{"formula": "the D022 Al3Nb(112) / 7 atomic planes of Ta-terminated rock-salt TaN(111) / D022 Al3Nb(112) junction", "case": "listed from the bottom up, matched at 3:10:3 surface cells, strained by up to 1.4%, each crystal's close-packed rows turned from the last one's by 28° then 28°, the two leads aligned", "xc": "RPBE", "remark": "the same calculation in r2SCAN missed its lab check; an idealized interface; a lower structure may exist", "work of adhesion between the TaN and the upper Al3Nb [J/m^2]": 3.49}